CsI2Br [Pnma]; r2SCAN+rVV10, averaged at 300 K; average effective mass of holes 4.78 m_0
ThTe<sub>2</sub>Br<sub>2</sub> [C2/m]; r2SCAN+rVV10, averaged at 300 K; average effective mass of holes 0.68 m_0
Ba<sub>2</sub>TiSnO<sub>6</sub> [Fm-3m]; r2SCAN+rVV10, averaged at 300 K; average effective mass of holes 1.90 m_0
Ca<sub>2</sub>RuH<sub>6</sub> [Fm-3m]; r2SCAN, averaged at 300 K; average effective mass of holes 12.13 m_0
LaAgSe2 [P21/c]; r2SCAN, averaged at 300 K; average effective mass of holes 0.49 m_0
MnGe<sub>3</sub>Te<sub>4</sub> [R3m]; r2SCAN+rVV10, averaged at 300 K; average effective mass of holes 0.20 m_0
SrCdSi2O6 [C2/c]; r2SCAN, averaged at 300 K; average effective mass of holes 2.93 m_0
K2NiF4-type Sr<sub>2</sub>TiO<sub>4</sub>; r2SCAN+rVV10, averaged at 300 K; average effective mass of holes 1.71 m_0